SrB2O3F2 [P31m] / HSE / calculated E_g (direct): 9.00 eV / theoretical density: 4.05 g/cc / signed distance to the hull of all other phases (positive above): 44 meV/atom
Rb3CrCl5 [C2/c] / r²SCAN+U+rVV10 / calculated E_g (direct): 2.33 eV
CsCaThF7 [Amm2] / HSE / calculated E_g (direct): 7.87 eV / theoretical density: 4.51 g/cc / signed distance to the hull of all other phases (positive above): 54 meV/atom
AcPaO4 [R-3m] / r²SCAN / calculated E_g (direct): 3.79 eV
rubidium tetrafluoroaluminate (RbAlF4) [P4/mbm] / HSE / calculated E_g (direct): 9.66 eV
Li10Hg2S7 [Fmm2] / HSE / calculated E_g (direct): 3.77 eV
HfTiO4 [P2/c] / HSE / calculated E_g (direct): 4.98 eV
KNO [P21/c] / r²SCANh / calculated E_g (direct): 3.83 eV / theoretical density: 2.46 g/cc / signed distance to the hull of all other phases (positive above): 13 meV/atom
BaAgCuTe2 [Pnma] / HSE / calculated E_g (direct): 1.60 eV
CsBiBr6 [R-3] / HSE / calculated E_g (direct): 1.03 eV
Cs3NaLiF5 [Cm] / r²SCAN0 / calculated E_g (direct): 9.11 eV / theoretical density: 4.38 g/cc / signed distance to the hull of all other phases (positive above): 35 meV/atom
MnTi3O6 [C2/c] / r²SCAN+U / calculated E_g (direct): 0.92 eV